{"formula": "CsRbPdH4", "sg": "Pmmm", "xc": "LC-ωPBE", "cell volume per atom [Å³ per atom]": 22.8}